First-principles data

HISS run on silicon dangling bond with two Si neighbors and one O neighbor, near the interface between Si(001) and HfSiO₄, 0.6 Å into the Si from interface 2, the lower (001) face of Si against HfSiO4, total charge 0, reaction: Si• + HF → Si-F + H (remark: one path at one site in one model; the released atom ends up bonded, not free; an end point may not be fully relaxed; more than one step, with one saddle converged; not checked against measurements) finished: reverse barrier = 2.08 eV
LAK on r²SCAN geometries run on 4H-SiC (P63mc) with Ge on 2.78% of the C sites (1.3×10²¹ cm⁻³), periodic array of neutral dopants, site beside 4 Si (quasi-cubic), at the undoped r2SCAN lattice, site symmetry 3m, no spin-orbit coupling (remark: not checked against measurements; another form is close in energy, and other methods may prefer it; the valence band edge is ill-defined) finished: theoretical mean energy of the second-lowest impurity band in the gap (above the valence band edge) = 0.49 eV, theoretical bottom of the second-lowest impurity band in the gap (above the valence band edge) = 0.17 eV, theoretical top of the second-lowest impurity band in the gap (above the valence band edge) = 0.72 eV, filling of the second-lowest impurity band in the gap = 100 %, share on Ge of the second-lowest impurity band in the gap = 27 %, share on Ge's neighbors of the second-lowest impurity band in the gap = 19 %
PBEsol ΔSCF on r²SCAN+rVV10 geometries run on amorphous SiO₂ surface with OH at an areal density of 4.1 nm⁻², C atom (in a molecule with no bond to the surface; bonded to 3 C and Hf; one of 2 alike) of intact adsorbed Hf(MeCp)2Me(OMe), 0.69 nm⁻² coverage (remark: not checked against measurements; one small patch, and a learned potential made the glass; the surface is metastable, as it has a lower form) finished: core-level C 1s binding-energy shift (relative to C bonded to 3 C and Hf in gaseous Hf(MeCp)2Me(OMe)) = 0.24 eV
LDA run on rutile cell of 8 TiO₂ formula units with substitution of 1 Al for Ti and 1 F for O, coherent epitaxial (110) film on SnO₂, most stable of the arrangements tested, P1 structure (remark: not checked against measurements) finished: elastic strain energy relative to the stress-free state = 346.0 meV per formula unit, mean in-plane stress (positive for tension) = 19.0 GPa, in-plane epitaxial strain applied through basal lattice constant a (positive for tension) = 4.13 %, in-plane misfit strain from the c lattice constant (tensile positive) = 9.52 %
r²SCAN-D4//ωB97X-D3(BJ) run on gas-phase dissociation PdCp(OH) → Pd(OH) + Cp (remark: not checked against measurements; a ground state's spin is unsure) finished: bond dissociation energy at 0 K = 2.57 eV
r²SCAN+rVV10 run on free-standing (111) slab of nonpolar orthorhombic (Pbcn) Hf₀.₅Zr₀.₅O₂ with 5 cation layers, indices in the a, b, c = 4.9, 5.7, 5.2 Å setting, Hf/Zr alternating plane by plane, adsorbate-free (remark: the same calculation in HSE06 missed its lab check; it may have no barrier to the lower form; only metastable; the k-mesh can miss a band edge) finished: bulk-based ionization potential (IP) of the surface with higher E_vac = 7.81 eV, bulk-based ionization potential (IP) of the surface with lower E_vac = 7.65 eV
transition-state theory on rev-vdW-DF2//r²SCAN+rVV10 run on bare TiN(100), tetrakis(dimethylamido)hafnium adsorbed on a full inhibitor layer of 3-hexyne (bound by hexyne → C6H9* + ½ H2; 2.8 per nm²), 1.78 nm² cell, gas at 10 Pa (remark: not checked against measurements; its electronic state is in doubt; with estimated vibrations) finished: log₁₀ of the equilibrium fractional surface coverage of the undissociated molecule at 250 °C, reactions excluded = -10.3
PBEsol on HSE06 geometries run on diamond cubic Si, complex of a substitutional Al dopant and Cr in an interstitial position, charge +1, spin 2, about Cs symmetry, nucleus: Si with 4 Si at 2.33 to 2.41 Å and 1 Cr at 2.55 Å, 2.55 Å from the atom with the most spin (remark: the isotropic part lacks core polarization) finished: isotropic part of the ²⁹Si hyperfine tensor = 5.80 MHz, axial spin-dipolar term b of the ²⁹Si A-tensor (A∥ = a_iso + 2b) = 0.97 MHz
a collision-limit estimate on r²SCAN-D4//PBE0-D3(BJ) run on the gas-phase reaction GaMe2(nPr) → GaMe2 + nPr (remark: not checked against measurements) finished: log10 of an upper bound on the high-pressure rate constant in s⁻¹ at 200 °C = -10.8, log10 of an upper bound on the high-pressure rate constant in s⁻¹ at 300 °C = -5.6, log10 of an upper bound on the high-pressure rate constant in s⁻¹ at 400 °C = -1.9
harmonic transition-state theory on RPBE//rev-vdW-DF2 run on elementary step Ir(C₂H₄)₂(acac)* → Ir(C₂H₄)₂* + acac* over the Ir(111) slab, acac: acetylacetonate (remark: it probably has a faster way to split; DFT didn't follow the whole path; the reactant is unbound in this method, so this means little) finished: log₁₀ of the forward rate constant kf (s⁻¹) at 200 °C = 10.2, log₁₀ of the forward rate constant kf (s⁻¹) at 300 °C = 10.7, log₁₀ of the forward rate constant kf (s⁻¹) at 400 °C = 11.1
rev-vdW-DF2 run on neighbouring pair of S vacancies, one in the top and one in the bottom S sublayer, in free-standing monolayer 1T-PtS₂ (remark: such values missed their lab check) finished: donor level (+/0) above Ev = 0.18 eV, donor level (+/0) below Ec = 1.58 eV, absolute (+1/0) transition level (vacuum level = 0) = -6.38 eV, acceptor level (0/−) above Ev = 1.54 eV, acceptor level (0/−) below Ec = 0.22 eV, absolute (0/-1) transition level (vacuum level = 0) = -5.02 eV
harmonic transition-state theory on rev-vdW-DF2 run on decomposition of surface-bound HCOOH to surface-bound COOH and hydrogen adatom on Rh(111) (remark: this method missed its lab check on barriers; the saddle is mainly another motion than the bond's breaking) finished: log₁₀ of the forward rate constant kf (s⁻¹) at 200 °C = 8.2, log₁₀ of the forward rate constant kf (s⁻¹) at 300 °C = 9.0, log₁₀ of the forward rate constant kf (s⁻¹) at 400 °C = 9.6, log10 of the reverse rate constant in s⁻¹ at 300 °C, per site at unit coverages = 3.6, common logarithm of the reaction probability per molecule striking the surface from the gas at 300 °C = -1.2
r²SCAN+rVV10 run on adatom-bearing Ru(0001), added Ru atom (originally bonded to 3 Ru) carrying 2 Cl and 2 PMe3, in-plane supercell area: 1.57 nm2 (remark: a state may be metastable; its electronic state is in doubt) finished: q_Bader(Ru) = 0.28 e, total net charge on the ligands (Bader) = -0.57 e, outward movement of the Ru atom = 0.49 angstrom, minimum Ru-surface bond length = 2.68 angstrom, number of bonds anchoring the ruthenium atom to the surface that remain = 3
HSE run on near-interfacial V_O defect containing 2 added H atoms, a-Al₂O₃ on a-InGa₃Zn₂O₈, within non-crystalline InGa₃Zn₂O₈, 4.9 Å from interface no. 1 (remark: one site in one model; the passivant doesn't stay bonded at the defect) finished: spin-only total magnetic moment of the supercell, charge state +2 = 0.00 μ_B
DD-PBE0 on HSE06 geometries run on Si2N2O (space group Cmc21), vacancy of Si next to interstitial H, charge -2, spin 1/2, about C1 symmetry, nucleus: Si with 3 N at 1.63 to 1.77 Å and 1 O at 1.67 Å, 4.58 Å from the atom with the most spin finished: net spin within the atom's Voronoi cell = 0.003 electrons
r²SCAN on HSE06 geometries run on beta-Si3N4 (space group P63/m), Hf on Si's site, charge -1, spin 1/2, about Cs symmetry, nucleus: Si with 4 N at 1.72 to 1.74 Å, 4.6 Å from the atom with the most spin (remark: the isotropic part lacks core polarization) finished: isotropic part of the ²⁹Si hyperfine tensor = -72.9 MHz, axial spin-dipolar term b of the ²⁹Si A-tensor (A∥ = a_iso + 2b) = -4.00 MHz